Computed values

crystal & symmetry & theory & remark & c$_{11}$ [GPa] & c$_{12}$ [GPa] & c$_{13}$ [GPa] & c$_{33}$ [GPa] & c$_{44}$ [GPa] \\
\hline
LiLaS$_2$ & No. 164 & SevenNet-0 (machine-learned potential) & - & 68.18 & 29.58 & 9.29 & 73.89 & -2.00 \\
MoZn2 & R-3m & PBEsol & doubtful: the cell is unstable against strain in DFT & 174.6 & 205.9 & 81.19 & 273.6 & 70.03 \\